Simulation summary

compound	symmetry	theory	magnetic moment [μB per atom]
Hf4CuN2	Cmcm, no. 63	DFT (r2SCAN)	0.00
RhO2	P42/mnm	DFT (PBEsol)	0.00